## GeBiInSe4, 2D form
DFT-PBEsol results
electron affinity χ: 4.88 eV

## GST124 (GeSb2Te4), 2D form, uniaxially strained in-plane by +0.5%, normal to a shortest lattice vector
rSCAN results
remark: doubtful
electron affinity χ: 4.26 eV

## BiTeCl, sheet
DFT (LDA) results
electron affinity χ: 4.48 eV

## Ge2MoCrTe6, 2D form
DFT-PBEsol results
electron affinity χ: 4.83 eV

## molybdenum(IV) sulfide (MoS2), 2D form
DFT-PBE results
electron affinity χ: 4.30 eV

## SnP2S6, 2D form
DFT-HSE06 results
electron affinity χ: 4.74 eV

## Bi5SbS9, sheet
DFT-PBE results
electron affinity χ: 5.30 eV

## InGaS2, 2D form
DFT-PBEsol results
remark: doubtful
electron affinity χ: 4.52 eV